Calculated properties

C6H2F4O2 in P21/c; MACE-MPA-0+D3(BJ) (machine-learned potential) (remark: doubtful: it relaxed to a cell whose proportions differ from the given one's by over 8%); atomic volume: 10.8 Å³ per atom
HfZrO6 in Pm; AK13; 193 nm extinction coefficient: 0.357; long-wavelength index of refraction (isotropic average): 1.920
K2CdTiO4 in I-4; HSE06 hybrid DFT (remark: doubtful: it relaxed to a cell whose proportions differ from the given one's by over 8%); calculated band gap: 4.51 eV
MoPt3 in Pm-3m, +1.5% equibiaxial strain in (001), other strain components zero; DFT-LDA (remark: doubtful); Fermi-surface average of vF: 2.661 10⁵ m/s
C4H5N3O2 in P1; DD-r2SCANH; calculated lowest direct band-gap energy E_dir: 5.051 eV
AlBiS in Cmc21, (001) in-plane biaxial strain of -1%; DFT (PBEsol) (remark: doubtful); E_strain: 1.539 meV per atom
TaMn2In in P4/mmm; PET-OMat-S (machine-learned potential); incompressibility: 85 GPa
Ca2PbCl6 in P-31m, ordered P-31m structure with 33% unlike-atom pairs; r2SCAN meta-GGA (remark: doubtful: it includes the strain energy of another functional's geometry); energy measured from that of the P-31m ordering with an unlike-pair fraction of 67%: 3.844 meV per atom